Formula  Case  Theory  Remark  Result
SiO2(101) (α-cristobalite, 4.9 single silanols/nm²)  band of the O-C stretch of CH3 bonded to O (the 2nd highest in wavenumber of 3 such; one mode per cell) at the reacting site after the step O-H* + Hf(OMe)4 → O-Hf(OMe)3* + MeOH, computational cell 1.6 nm² in area  DFT-PBEsol  not checked against measurements; the product may have lower forms; rough, from few k-points  infrared band strength per cell, summed over the two in-plane axes 220 km/mol
H-terminated Si(110) (apart from the reaction site)  band of the symmetric Si-H stretch of SiH3 bonded to Ge (one mode per cell) at the reacting site before the step SiH3* → SiH* + H2(g) (at two bonded surface atoms (Ge-SiH3 and Ge-H)), computational cell 1.3 nm² in area  DFT-PBEsol  not checked against measurements; rough, from few k-points  infrared band strength per cell, summed over the two in-plane axes 1.0 km/mol
β-Si3N4(0001) with 6.0 NH2 and 6.0 NH per nm²  band of the bend of NH bonded to two Si (the 2nd highest in wavenumber of 3 such; one mode per cell) at the reacting site after the step N-H* + SiMe2(NMe2)2 → N-SiMe2(NMe2)* + HNMe2, 1.5 nm² cell  DFT-PBEsol  not checked against measurements; the product may have lower forms  absolute IR intensity A per cell (E-field perpendicular to the surface) 0.2 km/mol
hydroxylated alpha-Al2O3 (0001) carrying 15.3 × 10¹⁴ bridging OH/cm²  band of the bend of OH bonded to two Al (the higher in wavenumber of 2 such; one mode per cell) at the reacting site before the step O-H* + SiH3(NSi2H6) → O-SiH3* + disilazane, computational cell 1.4 nm² in area  rev-vdW-DF2  not checked against measurements  absolute IR intensity A per cell (E-field perpendicular to the surface) 1.4 km/mol